Calculated properties

[r2SCAN] Rh3AlTe6 (R-3): magnetization M = 0.0 μB/atom
[r2SCAN+rVV10] ThBa2C6 (112) (C2/m): surface energy per unit area = 0.6 J/m²
[r2SCAN] LiCaFe4P4 (Cmmm): ΔEf = -0.6 eV/atom
[PBEsol] Be3AuPt2Rh4 (P4mm): volume = 12 Å^3/atom
[r2SCAN] FeLuB4 (Pbam): ΔEf = -0.6 eV/atom
[HSE06] NaZn3AlS5 (Pmn21): calculated minimum direct energy gap = 3.13 eV
[r2SCAN] β-LiPb (Pm-3m): magnetization M = 0.0 μB/atom
[a learned potential, on slabs that it relaxed and DFT didn't] BaAlO(BO3) (Pccn): ⟨γ⟩_Wulff (MLIP-relaxed slabs, not DFT-relaxed) = 0.58 J/m², Wulff area fraction of the main facet family from slabs relaxed with a machine-learning potential but not with DFT = 43 %, flatness of the equilibrium crystal shape from slabs relaxed with a machine-learning potential rather than DFT = 1.52, Wulff shape elongation (MLIP-relaxed slabs, no DFT relaxation) = 2.43, ECS sphericity from MLFF-relaxed slabs without DFT relaxation = 0.76
[PBE] MnThGe (P4/nmm): calculated density = 9.57 g/cm^3, decomposition energy (negative if stable) = 74 meV per atom, atomisation energy per atom = 5.09 eV/atom, electronic density of states at the Fermi level N(EF) = 0.64 per eV per atom
[r2SCAN] GaHf11N12 (P-6m2): calculated density = 12.69 g/cm^3, decomposition energy (negative if stable) = 59 meV per atom, atomisation energy per atom = 7.20 eV/atom, electronic density of states at the Fermi level N(EF) = 0.13 per eV per atom
[r2SCAN+rVV10] PtLi (100) (Pm-3m): surface energy per unit area = 1.7 J/m²
[r2SCAN] Rh9Sc3Ba2 (001) (Immm): vacuum work function = 1.9 eV